According to HSE06+D3, C₁₁H₁₂FAtN₄O₃ (space group P1, No. 1) has a computed minimum direct energy gap of 4.051 eV and a hole conductivity effective mass (directional harmonic mean) of 2.450 m_e.

According to DFT (r2SCAN), NbIr₂Cu₃Al₂ (space group P3m1, No. 156) has a density of states within about 0.2 eV of the Fermi energy of 0.492 states/eV per atom.

According to SOGGA11, W₇Ge (space group I4/mmm, No. 139) (on the lattice of V7Ge) has a density of states within about 0.2 eV of the Fermi energy of 0.465 states/eV per atom.

According to SCAN+rVV10, ScBiS₃ (space group R3c, No. 161) (-2% biaxial strain in the (0001) plane) has a hole conductivity effective mass (directional harmonic mean) of 0.972 m_e.

According to r2SCAN-L, GeHfO3 (space group R3m) has a hole conductivity effective mass (directional harmonic mean) of 1.534 m_e.

At the MACE-MPA-0 (machine-learned potential) level, Zn₂Ta₃O₈ (space group C2/m, No. 12) shows an E_f of -2.27 eV/atom.

At the DFT-PBEsol level, La₂PdNiSn₂ (space group P6̄m2, No. 187) shows an average volume per atom of 23.4 Å^3/atom.

According to DFT (r2SCAN), Zr₂B₃ (space group Cmcm, No. 63) has an average volume per atom of 11.6 Å^3/atom.